Calculated properties

r²SCAN+rVV10 gives a surface Al atom (bonded to 7 Al, and to O of the adsorbate; 0.2 Å above the adsorbate-free surface's top heavy atom) beside intact adsorbed HCOOH on bare Al(111) (coverage 0.91 per nm²) a shortest bond length Al-Al of 2.73 Å, a longest bond length Al-Al of 2.96 Å and a bond length Al-O (to the adsorbate) of 1.80 Å.